Simulation summary

a calculation of effective masses (r²SCAN on HSE06's structure, without spin-orbit coupling) gives Ca2GaSbN4 (Pmn21) an absolute CBM offset between spin channels of 0.00 eV, an energy separation to the next conduction band at the CBM of 2.07 eV, a smallest separation ΔE_min to the next band for near-edge hole states of 0.00 eV, a mh* along the lightest direction of 1.36 m₀, a maximum eigenvalue of the hole effective-mass tensor of 16.11 m₀ and a depth of the highest opposite-spin valence state below the valence band maximum of 0.00 eV.

DFT (r2SCAN) predicts that ErRhP (112) (No. 109) (slab: large) has an adsorption energy of CO calculated with the r²SCAN functional of -1.967 eV.

DFT (r2SCAN) gives Be2Si2As3P (No. 5) a ΔHf of -0.33 eV per atom.

DFT (r2SCAN) predicts that Cu3Sn (010) (No. 63) has an Ead of H using r²SCAN of -0.398 eV.

DFT (r2SCAN) predicts that modified spinel cobalt orthosilicate has a largest atom-resolved magnetic moment of 2.57 μB, a net magnetization of 0.00 T and a FM stabilisation energy against the most favourable competing order of -50 meV per magnetic atom. In experiments on Co2SiO4 (Pnma), the ordered moment is 3.87 μB (single crystal, for Co, 2.5 K, Co1 (4a) site, neutron diffraction).

r²SCAN+U gives cubic silver oxide (No. 224) (nonmagnetic calculation) a ΔHf of -0.20 eV per atom. As measured, Ag2O (cubic, Pn-3m) has a formation enthalpy of -31 kJ/mol (298 K).

r²SCAN+rVV10 predicts that rubidium rhodizonate (RbC3O3) (No. 12) has a theoretical density of 3.02 g/cc, a ΔE vs. competing phases of 263 meV/atom and an E_coh of 5.68 eV per atom.

DFT (r2SCAN) gives CrPt11Ge24 (No. 10) a ΔHf of -0.28 eV per atom.